polar orthorhombic (Pca21) Hf0.5Zr0.5O2 with Al on 6.25% of the cation sites, Ti on 3.12% of the cation sites and compensating vacancies on 1.56% of the O sites (stress-free, one quasi-random Zr15Hf14Al2TiO63 cell, uniform polarization reversal with the polar and spacer layers swapping roles) was studied in LDA (remark: not checked against measurements), where its barrier height for polarization switching equals 38.7 meV per formula unit, its total energy change on polarization reversal with the dopant configuration frozen equals 23.4 meV per formula unit and its P_sp (half the switching charge along c) equals 45.6 μC cm⁻².
polar orthorhombic (Pca21) HfO2 with N on 3.12% of the anion sites and H on 3.12% of the anion sites (stress-free, Hf32O60N2H2 cell, uniform polarization reversal through the tetragonal structure) was studied in LDA (remark: not checked against measurements), where its barrier height for polarization switching equals 70.6 meV per formula unit, its total energy change on polarization reversal with the dopant configuration frozen equals 15.4 meV per formula unit and its P_sp (half the switching charge along c) equals 53.2 μC cm⁻².
ZrO2 in the polar orthorhombic phase (space group Pca2_1, No. 29) with uncompensated V_O on 1.56% of O sites ((001) film, biaxial strain of -2%, Zr32O63 cell, homogeneous reversal via Pbcm in which oxygen passes through the cation planes) was studied in LDA (remark: not checked against measurements), where its barrier height for polarization switching equals 106.4 meV per formula unit, its total energy change on polarization reversal with the dopant configuration frozen equals 0.2 meV per formula unit and its P_sp (half the switching charge along c) equals 64.9 μC cm⁻².
vacancy-compensated Zn-doped Pca2₁ ZrO2, Zn on 3.12% of cation sites and vacancies on 1.56% of O sites (biaxially strained (0%) (111) film, single Zr31ZnO63 SQS, coherent polarization reversal through the tetragonal structure) was studied in r2SCAN (remark: not checked against measurements), where its barrier height for polarization switching equals 29.2 meV per formula unit, its total energy change on polarization reversal with the dopant configuration frozen equals 8.2 meV per formula unit and its P_sp (half the switching charge along c) equals 46.8 μC cm⁻².
Pca2₁ ZrO2 ((101)-oriented layer strained biaxially by -1%, whole-crystal polarization flip by way of the tetragonal polymorph) was studied in r2SCAN (remark: not checked against measurements), where its barrier height for polarization switching equals 44.1 meV per formula unit and its P_sp (half the switching charge along c) equals 54.2 μC cm⁻².
polar orthorhombic (Pca21) HfO2 with Ba on 3.12% of the cation sites and Ta on 6.25% of the cation sites (stress-free boundary conditions, one quasirandom Hf29Ta2BaO64 simulation cell, whole-cell polarization switching that swaps polar and spacer layers) was studied in r2SCAN (remark: not checked against measurements), where its barrier height for polarization switching equals 45.8 meV per formula unit, its total energy change on polarization reversal with the dopant configuration frozen equals -0.6 meV per formula unit and its P_sp (half the switching charge along c) equals 51.4 μC cm⁻².
Pca2₁ Hf0.5Zr0.5O2 ((101) epitaxial film, +2% biaxial strain, alloy modeled by one Hf16Zr16O64 SQS, polarization reversal of 32 formula units along the lowest path found without constraints) was studied in LDA (remark: not checked against measurements; its saddle is one of uniform reversal), where its barrier height for polarization switching equals 38.1 meV per formula unit.
polar orthorhombic (Pca21) ZrO2 with Ga on 6.25% of the cation sites and compensating vacancies on 1.56% of the O sites ((111) film at +1% biaxial strain, one quasi-random Zr30Ga2O63 cell, uniform polarization reversal with oxygen crossing the cation planes, through Pbcm) was studied in LDA (remark: not checked against measurements), where its barrier height for polarization switching equals 136.0 meV per formula unit, its total energy change on polarization reversal with the dopant configuration frozen equals 12.3 meV per formula unit and its P_sp (half the switching charge along c) equals 72.1 μC cm⁻².
Within LDA, vacancy-compensated Sc-doped Pca2₁ Hf0.5Zr0.5O2, Sc on 12.5% of cation sites and vacancies on 3.12% of O sites ((001) epitaxial film, 0% biaxial strain, alloy modeled by one Hf14Zr14Sc4O62 SQS, polarization reversal of 32 formula units along the lowest path found without constraints) (remark: not checked against measurements) is found to have a barrier height for polarization switching of 16.8 meV per formula unit.
Within LDA, polar orthorhombic (Pca21) ZrO2 with La on 12.5% of the cation sites and Mo on 6.25% of the cation sites (stress-free, one quasi-random Zr26La4Mo2O64 cell, uniform polarization reversal with oxygen crossing the cation planes, through Pbcm) (remark: not checked against measurements) is found to have a barrier height for polarization switching of 138.6 meV per formula unit, a total energy change on polarization reversal with the dopant configuration frozen of 1.0 meV per formula unit and a P_sp (half the switching charge along c) of 74.7 μC cm⁻².
Within LDA, Hf0.5Zr0.5O2 in the polar orthorhombic phase (space group Pca2_1, No. 29) with uncompensated V_O on 3.12% of O sites (biaxially strained (-2%) (001) film, single Hf16Zr16O62 SQS, coherent polarization reversal through the tetragonal structure) (remark: not checked against measurements) is found to have a barrier height for polarization switching of 57.6 meV per formula unit, a total energy change on polarization reversal with the dopant configuration frozen of 0.6 meV per formula unit and a P_sp (half the switching charge along c) of 63.7 μC cm⁻².
polar orthorhombic (Pca21) HfO2 with Sr on 6.25% of the cation sites and Mo on 6.25% of the cation sites (zero external stress, single Hf28Sr2Mo2O64 SQS cell, lowest-lying free (unconstrained) switching path found, 32-f.u. cell) was studied in HSE06 on r²SCAN+rVV10 geometries (remark: not checked against measurements; the saddle is unconfirmed), where its barrier height for polarization switching equals 1.8 meV per formula unit.